r2SCAN meta-GGA gives tetragonal Be2CoFe4Si [I4/mcm, tetragonal] a density of 6.52 g/cm3, an energy relative to competing phases of 93 meV atom⁻¹, a cohesion energy of 4.62 eV/atom and a D(EF) of 0.55 per eV per atom.
r2SCAN meta-GGA predicts that CsRb2NaGe2Si2 [Pnma] has a density of 3.12 g/cm3 and a cohesion energy of 2.75 eV/atom.
r2SCAN meta-GGA gives Zr2AgSi [P2/m] a density of 6.99 g/cm3, an energy relative to competing phases of 58 meV atom⁻¹, a cohesion energy of 5.29 eV/atom and a D(EF) of 0.73 per eV per atom.
r2SCAN meta-GGA predicts that cubic Be4FeTi [F-43m, cubic] has a density of 4.13 g/cm3, an energy relative to competing phases of -57 meV atom⁻¹, a cohesion energy of 4.39 eV/atom and a D(EF) of 0.05 per eV per atom.
r2SCAN+rVV10 gives triclinic GeMoSe5 [P-1, triclinic] a density of 5.16 g/cm3, an energy relative to competing phases of 47 meV atom⁻¹ and a cohesion energy of 3.77 eV/atom.
r2SCAN+rVV10 predicts that Co2IrBi [P21/m] (no spin) has a density of 13.69 g/cm3, a cohesion energy of 4.55 eV/atom and a D(EF) of 1.115 per eV per atom.
r2SCAN+U gives trigonal O6Re2Tc [P-31m, trigonal] a density of 9.88 g/cm3 and an energy relative to competing phases of 32 meV atom⁻¹.
r2SCAN+rVV10 gives monoclinic CdCuRu2Sc3Zr [C2/m, monoclinic] a density of 7.06 g/cm3, a cohesion energy of 5.13 eV/atom and a D(EF) of 0.58 per eV per atom.
r2SCAN meta-GGA predicts that trigonal AlLaSi2 [P3m1, trigonal] has a density of 4.20 g/cm3, an energy relative to competing phases of 98 meV atom⁻¹, a cohesion energy of 4.68 eV/atom and a D(EF) of 0.33 per eV per atom.
r2SCAN meta-GGA gives monoclinic CaMnN3Ti [C2/m, monoclinic] a density of 4.42 g/cm3, an energy relative to competing phases of 1 meV atom⁻¹ and a cohesion energy of 5.35 eV/atom.
r2SCAN meta-GGA predicts that W3Co2Al [P2] has a density of 14.21 g/cm3, an energy relative to competing phases of 61 meV atom⁻¹, a cohesion energy of 6.28 eV/atom and a D(EF) of 0.46 per eV per atom.
r2SCAN meta-GGA gives tetragonal Hf2N4Si [P-4m2, tetragonal] a density of 9.03 g/cm3, an energy relative to competing phases of 132 meV atom⁻¹, a cohesion energy of 6.77 eV/atom and a D(EF) of 0.20 per eV per atom.
r2SCAN meta-GGA gives monoclinic Cu3O4Ta [C2/c, monoclinic] a density of 6.96 g/cm3, an energy relative to competing phases of 43 meV atom⁻¹ and a cohesion energy of 5.47 eV/atom.
r2SCAN meta-GGA gives monoclinic AgF7Sr2 [P21/c, monoclinic] a density of 4.81 g/cm3, an energy relative to competing phases of 15 meV atom⁻¹ and a cohesion energy of 4.28 eV/atom.
r2SCAN meta-GGA predicts that MgHfZn2 [P4/mmm] has a density of 7.97 g/cm3, an energy relative to competing phases of 61 meV atom⁻¹, a cohesion energy of 2.91 eV/atom and a D(EF) of 0.41 per eV per atom.
r2SCAN+rVV10 predicts that Sn2VO3(BO3) [P21/c] has a density of 5.53 g/cm3, an energy relative to competing phases of 75 meV atom⁻¹, a cohesion energy of 5.67 eV/atom and a D(EF) of 0.16 per eV per atom.